Calculated properties

InV2Cl6 (No. 162) by HSE06 hybrid DFT => calculated least direct gap 0.88 eV
CsMg4P3 (No. 123) by HSEsol => calculated least direct gap 2.02 eV, calculated band gap with spin-orbit coupling 1.95 eV, density 2.73 g/cm³, energy above competing phases 2 meV/atom